Y<sub>2</sub>Cu<sub>2</sub>Ga (space group Immm, orthorhombic)
functional: DFT-r2SCAN
width of hyperbolic range: 0.00 eV
mean interband ε2 from 800 to 2500 nm: 37

Mg<sub>4</sub>InSn<sub>3</sub> (space group Pmmm, orthorhombic)
functional: DFT-r2SCAN
width of hyperbolic range: 0.30 eV
mean interband ε2 from 800 to 2500 nm: 24

ordered Ta<sub>0.5</sub>Nb<sub>2.5</sub>Pt (space group P-4m2, tetragonal)
functional: DFT-r2SCAN
width of hyperbolic range: 0.00 eV
mean interband ε2 from 800 to 2500 nm: 67

Y<sub>2</sub>Ir<sub>3</sub>PdGe<sub>4</sub> (space group P-4m2, tetragonal)
functional: DFT-r2SCAN
width of hyperbolic range: 0.00 eV
mean interband ε2 from 800 to 2500 nm: 42